Calculations on a Fe₈Si(101) slab (space group I4/mmm) (6.2 Å film) with DFT (r2SCAN) (remark: doubtful: this method may have relaxed the cell to another structure than the given one) yield a DOS near EF (about ±0.2 eV) of 0.632 states/eV per atom.
Calculations on a Pd₄Cu₅(001) slab (space group Immm) (10.6 Å film) with HISS yield a DOS near EF (about ±0.2 eV) of 0.234 states/eV per atom.
With DFT (r2SCAN), we obtain for an Al₅Si(10-10) slab (space group P-62m) (12.7 Å film) (remark: doubtful) a DOS near EF (about ±0.2 eV) of 0.398 states/eV per atom.
With DFT (r2SCAN), we obtain for a (001) film of Co₂PtNi₂ (about 8 Å thick ({110} on the underlying tetragonal axes), with Pd for the outermost Co) a DOS near EF (about ±0.2 eV) of 0.819 states/eV per atom, a spin polarization near the Fermi level of -53.76 % and a highest spin moment of any atom of 2.066 μB.
With hybrid DFT (HSE06), we obtain for a CaRuRhC₂(100) slab (space group I-4m2) (7.4 Å film) a DOS near EF (about ±0.2 eV) of 0.186 states/eV per atom.
Calculations on an Au₂Ag(001) slab (space group I4/mmm) (18.4 Å film) with optB86b-vdW yield a DOS near EF (about ±0.2 eV) of 0.290 states/eV per atom.
With SCAN+rVV10, we obtain for a PuRh₃(111) slab (space group Pm-3m) (6.8 Å film) a DOS near EF (about ±0.2 eV) of 4.314 states/eV per atom.
With SG4, we obtain for a RuRh₃(10-10) slab (space group P6₃/mmc) (9.3 Å film) (remark: doubtful) a DOS near EF (about ±0.2 eV) of 1.715 states/eV per atom.
With DFT (r2SCAN), we obtain for the (11-20) surface of Ti3CoS6 (space group R-3) (11.5 Å film) a DOS near EF (about ±0.2 eV) of 0.514 states/eV per atom.
Calculations on Cu₆InSn (space group P-6m2) with DFT-PBEsol yield a DOS near EF (about ±0.2 eV) of 0.308 states/eV per atom, an arithmetic mean of the Voigt and Reuss shear moduli of 42.57 GPa, an isotropic Young's modulus in the Voigt–Reuss–Hill (VRH) scheme of 114.9 GPa, an elastic modulus C11 of 161.9 GPa, an elastic modulus C12 of 98.76 GPa and an elastic modulus C13 of 104.8 GPa.
Calculations on a CaMgAuIn(110) slab (space group C2/m) (12.4 Å film) with HSE12s+SOC yield a DOS near EF (about ±0.2 eV) of 0.466 states/eV per atom.
Calculations on the (001) surface of Hf2TiN2 (space group C2/m) (22.5 Å film) with r²SCAN+SOC yield a DOS near EF (about ±0.2 eV) of 0.458 states/eV per atom.
Calculations on a Ta₂Co₂Al(100) slab (space group P4/mbm) (10.2 Å film) with AM05 yield a DOS near EF (about ±0.2 eV) of 0.795 states/eV per atom.
With DFT (r2SCAN), we obtain for a (110) film of MoPtPd (about 11 Å thick (on the ordered crystal's own axes), with Ag for the outermost Pd) a DOS near EF (about ±0.2 eV) of 0.628 states/eV per atom.
With HSE12, we obtain for a Mg₆Pt₂Ag(10-10) slab (space group P-3m1) (8.0 Å film) (remark: doubtful) a DOS near EF (about ±0.2 eV) of 0.289 states/eV per atom.
Calculations on a Sc₂Pd₂Ge(110) slab (space group C2/c) (9.5 Å film) with AM05 yield a DOS near EF (about ±0.2 eV) of 0.670 states/eV per atom.
Calculations on a VGa₃(100) slab (space group I4/mmm) (7.4 Å film) with DFT-PBEsol yield a DOS near EF (about ±0.2 eV) of 0.778 states/eV per atom.
Calculations on a (100) film of HfTaSi (about 11 Å thick (on the ordered crystal's own axes), with Zr for the outermost Ta) with BEEF-vdW yield a DOS near EF (about ±0.2 eV) of 0.754 states/eV per atom.
Calculations on a Cu₆Zn₅Ge(001) slab (space group P2/m) (19.1 Å film) with DFT (LDA) yield a DOS near EF (about ±0.2 eV) of 0.289 states/eV per atom.
Calculations on a Ta₃Mo₄Cr(110) slab (space group P4/mmm) (11.1 Å film) with HSEsol yield a DOS near EF (about ±0.2 eV) of 0.606 states/eV per atom.
With HSEsol+SOC, we obtain for La₂RhSe (space group R-3m) a DOS near EF (about ±0.2 eV) of 0.545 states/eV per atom and a mean carrier speed at the Fermi energy of 4.767 10⁵ m/s.
With DFT-PBEsol, we obtain for ScV₂B₆ (space group P6/mmm) a DOS near EF (about ±0.2 eV) of 0.301 states/eV per atom, an arithmetic mean of the Voigt and Reuss shear moduli of 247.7 GPa, an isotropic Young's modulus in the Voigt–Reuss–Hill (VRH) scheme of 564.7 GPa, an elastic modulus C11 of 652.2 GPa, an elastic modulus C12 of 81.31 GPa and an elastic modulus C13 of 118.5 GPa.
With DFT-PBEsol, we obtain for a Mn₃C₂(0001) slab (space group R-3c) (4.4 Å film) a DOS near EF (about ±0.2 eV) of 0.622 states/eV per atom, a spin polarization near the Fermi level of -16.64 % and a highest spin moment of any atom of 2.208 μB.
Calculations on a CaNi₄Si₆(001) slab (space group I-42m) (8.4 Å film) with DFT (r2SCAN) (remark: doubtful) yield a DOS near EF (about ±0.2 eV) of 0.399 states/eV per atom.
Calculations on a VPt₇(100) slab (space group I4/mmm) (3.9 Å film) with DFT (r2SCAN) yield a DOS near EF (about ±0.2 eV) of 1.181 states/eV per atom, a spin polarization near the Fermi level of 23.20 % and a highest spin moment of any atom of 1.206 μB.
With rVV10, we obtain for a (111) film of Mn₃Rh (about 8 Å thick) a DOS near EF (about ±0.2 eV) of 1.370 states/eV per atom.
With DFT (r2SCAN), we obtain for a (100) film of Sr₂RhCuO₆ (about 10 Å thick, with N for the outermost O) a DOS near EF (about ±0.2 eV) of 0.157 states/eV per atom, a spin polarization near the Fermi level of -94.40 % and a highest spin moment of any atom of 1.369 μB.
With WC, we obtain for a (10-11) film of Ti2Ta (about 9 Å thick, with Zr for the outermost Ti) a DOS near EF (about ±0.2 eV) of 1.549 states/eV per atom.
With DFT (LDA), we obtain for an YPt₂Al(10-10) slab (space group P6₃/mmc) (3.7 Å film) a DOS near EF (about ±0.2 eV) of 0.550 states/eV per atom.
With DFT-PBEsol, we obtain for a (010) film of TaRu (about 10 Å thick, with Co for the outermost Ru) a DOS near EF (about ±0.2 eV) of 1.106 states/eV per atom, a spin polarization near the Fermi level of 1.01 % and a highest spin moment of any atom of 0.732 μB.
Calculations on PtNi₄Cu₄ (space group I4/mmm) with PBEsol+SOC yield a DOS near EF (about ±0.2 eV) of 1.085 states/eV per atom.
Calculations on a W₄Ni₉(10-11) slab (space group R-3m) (3.9 Å film) with DFT-PBEsol yield a DOS near EF (about ±0.2 eV) of 1.368 states/eV per atom.